First-principles data

crystal, symmetry, functional, volume [Å³ per atom]
orthorhombic Fe2PtNiSi4, #38, DFT (PBEsol), 12